Formula & Space group & Case & Method & Remark & Result \\
\hline
triclinic CoTa2F12·2H2O & P-1, triclinic & - & r2SCAN+rVV10 & - & atomic volume 11 Å3/atom \\
Mg7Pt8Tl & I4/mmm & - & r2SCAN meta-GGA & - & volumetric mass density 12.68 g/cc; cohesion energy 4.51 eV per atom; N(EF) 0.192 per eV per atom \\
tetragonal NiPd3Pt2 & P4/mmm, tetragonal & - & r2SCAN meta-GGA & - & volumetric mass density 14.76 g/cc; E_hull (compound itself excluded from the hull) 1 meV atom⁻¹; cohesion energy 4.80 eV per atom; N(EF) 1.01 per eV per atom \\
triclinic Mg7PtV16O48 & P-1, triclinic & (100) face & r2SCAN meta-GGA & may be polar & E_surf 0.9 J/m^2 \\
cubic Sc3Ti4WTc4Ru4 & Fm-3m, cubic & - & r2SCAN meta-GGA & - & formation enthalpy -0.5 eV per atom \\
Zn2TeS & Cm & (30-1) surface & r2SCAN meta-GGA & - & E_surf 0.4 J/m^2 \\
tetragonal InZr4N5 & I4/m, tetragonal & - & r2SCAN meta-GGA & - & volumetric mass density 7.46 g/cc; E_hull (compound itself excluded from the hull) 227 meV atom⁻¹; cohesion energy 6.34 eV per atom; N(EF) 0.26 per eV per atom \\
tetragonal IrPt14CuSi8 & P-42m, tetragonal & (112) face & r2SCAN meta-GGA & - & r2SCAN E_ads(CH4, molecular) -0.13 eV \\
Hf4SiN2 & Cmcm & (130) surface & r2SCAN meta-GGA & - & E_surf 1.6 J/m^2 \\
CaFe2(PO4)2(OH) & Pbam & - & r2SCAN+U & - & largest local moment 3.99 μ_B; spontaneous magnetization 0.00 T; energy by which FM order is favored over the best competing order -36 meV per magnetic atom \\
monoclinic NaSn30MoSe32 & Cm, monoclinic & - & r2SCAN+rVV10 & - & atomic volume 27 Å3/atom \\
rhombohedral Ge2(SO3)(SeO3)3 & R-3, rhombohedral & (10-11) face & r2SCAN+rVV10 & - & E_surf 0.9 J/m^2 \\
Ca2PCl & Fd-3m & (100) surface & r2SCAN meta-GGA & - & IP 3.9 eV \\
trigonal BaMn(SO4)2 & P321, trigonal & (10-12) face & r2SCAN+U & - & IP 6.7 eV \\
cubic Laves phase LaOs2 & - & ISPIN = 1 & r2SCAN meta-GGA & - & volumetric mass density 14.99 g/cc; cohesion energy 6.70 eV per atom; N(EF) 1.069 per eV per atom \\
monoclinic MnIn23As7TeSe24 & Cm, monoclinic & (100) face & r2SCAN+rVV10 & may be polar & E_surf 0.6 J/m^2 \\
hexagonal TiMn6Ge6 & P6/mmm, hexagonal & - & r2SCAN meta-GGA & - & modulus of elasticity in shear 99 GPa; E 240 GPa \\
triclinic Mg23ON15H & P1, triclinic & - & r2SCANh & - & atomic volume 12 Å3/atom \\
monoclinic GdAs31Te16Se32 & Cm, monoclinic & - & r2SCAN+rVV10 & the magnetic order is undecided & largest local moment 6.98 μ_B; spontaneous magnetization 0.04 T; energy by which FM order is favored over the best competing order 0.0 meV per magnetic atom \\
trigonal CsSiC3 & P-3m1, trigonal & - & r2SCAN meta-GGA & - & net spin moment 0.0 μ_B/atom \\
tetragonal Mg5Al2Te8 & I-4m2, tetragonal & (110) face & r2SCAN+rVV10 & - & E_surf 0.5 J/m^2 \\
triclinic ordered LiMg0.75Zn2.25InS5 & P1, triclinic & - & HSE06 hybrid DFT & - & computed energy band gap 3.1 eV \\
trigonal CsTh2As2P & P3m1, trigonal & (0001) face, another termination & r2SCAN+rVV10 & may be polar & E_surf 0.9 J/m^2 \\
trigonal SrAlGeH & P3m1, trigonal & - & r2SCAN meta-GGA & - & volumetric mass density 4.03 g/cc; E_hull (compound itself excluded from the hull) -60 meV atom⁻¹; cohesion energy 3.51 eV per atom \\